DFT results

Formula & System & Functional & Remark & Initial-state contribution to the O 1s binding energy shift from the average over O atoms in the defect-free film [eV] & Initial-state O 1s core-level shift (CLS) from the same atom's binding energy in the pristine structure [eV] \\
\hline
low-density a-InGaZnO$_4$ (ρ = 5.24 g/cm³) & O atom (bonded to 1 Ga and 2 Zn; 3.24 Å from the defect) at an O vacancy holding one H (charge -1; as H on metal; the missing O was bonded to 1 In, 2 Ga and 1 Zn; nearest metals Zn at 1.6 Å, In at 2.0 Å, Ga at 2.3 Å, In at 3.2 Å and Ga at 3.4 Å) & r2SCAN & not checked against measurements; a learned potential made the glass; it may ionize in a larger cell; metals trap two of the electrons, and in HSE06 such forms are almost never as stable as charge +1; without the cell's charged background, about 0.2 eV higher per unit of positive charge; with the core hole its sign may differ & -0.10 & -0.17 \\